Calculated properties

amorphous In-Ga oxide (In:Ga = 1:1), Ga atom (bonded to 5 O; 2.66 Å from the defect) at an O vacancy with one H 3.0 Å away (charge +1; as H on metal; the missing O was bonded to 2 In and 2 Ga; the metals nearest to the vacant site are In at 2.2 Å, Ga at 2.4 Å, Ga at 2.4 Å, In at 2.8 Å and Ga at 3.4 Å); r2SCAN (remark: not checked against measurements; a learned potential made the glass; without the cell's charged background, about 0.2 eV higher per unit of positive charge; with the core hole its sign may differ); initial-state Ga 1s core-level shift (CLS) from the mean Ga binding energy in the defect-free film: -0.17 eV; Ga 1s binding energy shift without final-state effects, relative to the same atom in the absence of the defect: -0.05 eV
wurtzite (B4) ZnO with a bare (10-10) surface, C atom (in C2H6Al; bonded to 3 H and Al, and to Zn of the surface) of the adsorbed product of the step AlMe3 → AlMe2* + Me*, at a coverage of 0.75/nm²; PBEsol ΔSCF on r2SCAN+rVV10 geometries (remark: not checked against measurements; the product may have lower forms); C 1s binding energy shift relative to C bonded to 3 H and Al in gas-phase trimethylaluminum: -0.41 eV
H adsorbed on clean GaN(10-10), coverage 6.1 nm⁻², surface unit cell of 0.99 nm²; HSE06//r2SCAN+rVV10; highest occupied energy level in the top half of the slab with respect to vacuum: -6.37 eV; LUMO level of the upper half of the slab relative to vacuum: -2.49 eV
reaction Ru(cymene)(chd)* → Ru(cymene)* + chd* on Ru(0001) precovered with 7.5 O per nm², 1.59 nm² cell, chd: 1,3-cyclohexadiene, cymene: p-cymene; harmonic transition-state theory on r2SCAN+rVV10//rev-vdW-DF2 (remark: the same calculation in rev-vdW-DF2 missed its lab check on clean surfaces' barriers; the path may rise further; only an estimate, as no saddle converged; may be too fast, as any rise to the separated fragments isn't counted); log10(s_r) at 300 °C, with s_r the reactive sticking coefficient without blocking by the layer: -1.1
the aqueous equilibrium [Co(H2O)6]³⁺ + C3H3N2⁻ ⇌ [Co(C3H4N2)(OH)(H2O)4]²⁺ + H2O, ligand, in any protonation state: imidazole; PBE0-D3(BJ)/SMD//B3LYP-D4 with no outer waters (remark: the same calculation in ωB97M-V/SMD missed its lab check; the method's mean absolute error on like measurements is 10.0 log units); log K for binding at 25 °C: 33.8
3C-SiC [F-43m], P on Si's site next to interstitial H, 3C polytype, charge +1, spin 1/2, about C3v symmetry; HSE06 (remark: this charge is never the stable one); integrated spin density summed over all C sites: 0.30 electrons; integrated spin density summed over all H sites: 0.04 electrons; integrated spin density summed over all P sites: 0.38 electrons; integrated spin density summed over all Si sites: 0.28 electrons
C [Fd-3m], Li on C's site, net spin 2 μB at charge -1 and 1 μB at charge -2; HSE06 (remark: such values missed their lab check); reorganization energy in charge state -1, from the optimized geometry of charge state -2: 0.17 eV; S_HR in charge state -1, from the geometry of charge state -2: 2.5; effective phonon energy ħΩ in charge state -1, along the -1/-2 configuration coordinate: 68 meV; reorganization energy in charge state -2, from the optimized geometry of charge state -1: 0.18 eV; S_HR in charge state -2, from the geometry of charge state -1: 2.2; effective phonon energy ħΩ in charge state -2, along the -1/-2 configuration coordinate: 83 meV
SiFI3(ads) → SiI3(ads) + F(ads) on hexagonal MoSi2(10-11) (Si termination); harmonic transition-state theory on r2SCAN+rVV10//rev-vdW-DF2 (remark: the same calculation in rev-vdW-DF2 missed its lab check on barriers); decadic logarithm of the forward rate coefficient in s⁻¹ at 200 °C: 0.9; decadic logarithm of the forward rate coefficient in s⁻¹ at 300 °C: 2.9; decadic logarithm of the forward rate coefficient in s⁻¹ at 400 °C: 4.4; log10 of the reactive sticking coefficient at 300 °C: -8.8
bare (-111) surface of monoclinic HfO2, surface Hf atom (bonded to 6 O, and to I of the adsorbate; 1.3 Å below the adsorbate-free surface's top heavy atom; one of 4 alike) beside reacted SiI4 (split into I3Si (on Hf and O) and I (on Hf)), at a coverage of 0.76/nm²; r2SCAN on r2SCAN+rVV10 geometries (remark: other products may be lower); ground-state q_Bader(Hf): 2.58 e; final-state Bader charge of Hf, including the core-hole charge: 2.65 e; spread of initial-state Hf 4f7/2 binding-energy shifts over like sites (maximum minus minimum): 0.55 eV
wurtzite AlN [P63mc, #186], Zn_Al-Li_Al complex, charge -1, spin 1, about Cs symmetry, nucleus: N with 2 Al at 1.86 Å, 1 Zn at 1.98 Å and 1 Li at 2.15 Å, 3.49 Å from the atom with the most spin; DD-PBE0 on HSE06 geometries; ¹⁴N isotropic hyperfine coupling constant: 9.97 MHz; nitrogen-14 anisotropic hyperfine parameter (A∥ − a)/2: 16.9 MHz; ¹⁴N NQCC: 5.45 MHz; atomic spin population (Voronoi partitioning): 0.733 electrons
gaseous LuH3, name: lutetium trihydride; binary-encounter-Bethe (BEB) theory on G0W0 levels//ωB97X-D3(BJ) (remark: not checked against measurements); maximum total ionisation cross section by electron impact: 6.48 Å²; energy of the electron-impact ionisation cross-section maximum: 66 eV
polar Pca2_1 Hf0.5Zr0.5O2(001) slab between the Ti faces of two TiN(111) electrodes shorted together, film of 8 cation layers, ordered alloy, rock-salt TiN strained to the film lattice, abrupt monodomain model, polarization zero in cubic fluorite, O deficit of 1/6 per outermost cation at the top interface, polarization pointing away from the top interface; RPBE on r2SCAN+rVV10 geometries (remark: the same calculation in HSE06 missed its lab check; the film became distorted at an interface); n-type Schottky barrier with polarisation pointing away from the interface: 0.79 eV; electron barrier height for polarization directed toward the interface: 0.31 eV